Simulation summary

Zr2GeSiSe2 in P-4m2 by GGA-PBEsol -> energy of formation -1.2 eV/atom
WTa₇Si₁₆(10-10) in No. 152 by GGA-PBEsol -> work function 4.1 eV
CaSc₂O₄ (calcium scandium oxide) in No. 63, (130) surface by r²SCAN -> adsorption energy of whole CH4 in r2SCAN -0.14 eV
VIrZr₁₀O₂₄ in No. 1 by r2SCAN+U -> largest atomic moment 0.86 μB, magnetisation 0.00 T, lead of parallel spins over the best other order -5 meV per magnetic atom
Cs₉SbTe₃ in No. 123 by r2SCAN+rVV10 -> volume 55 Å³/atom
Nd₅NSe₄(10-2) in No. 11 by r²SCAN -> work function 2.5 eV
Zr₂YN₅ in No. 123 by r²SCAN -> bulk modulus 168 GPa
Ni3Ga3Ge2 in R3m by r²SCAN -> energy above competing phases 28 meV/atom, cohesive energy 4.08 eV/atom, states at Fermi level 0.28 per eV per atom
EuGe₁₆Te₃₁ in No. 1 by r2SCAN+rVV10 -> bulk modulus 16 GPa
Cd₂PbLi₆O₆ in No. 148 by r²SCAN -> volume 11 Å³/atom
CdMn₅Sb₃ in No. 129 by r²SCAN (remark: the magnetic order is undecided) -> largest atomic moment 4.29 μB, magnetisation 0.14 T, size of the spin polarisation at Fermi level 12 %, lead of parallel spins over the best other order -92 meV per magnetic atom
SnLa₂BaOS in No. 129 by r2SCAN+rVV10 -> volume 29 Å³/atom
Sn₆HgPbCa₂₀As₆Se₁₈ in No. 162 by r2SCAN+rVV10 -> volume 27 Å³/atom
Pd2Cu8Be9Pb in P4/nmm, (001) surface by r²SCAN -> surface energy 0.2 J/m2
Zn₄Cu₂LaCa₃Sr₂Si₆(13-2) in No. 12 by r²SCAN -> surface energy 1.0 J/m2
Hf₂CuN₃(10-17) in No. 166 by r²SCAN -> surface energy 1.6 J/m2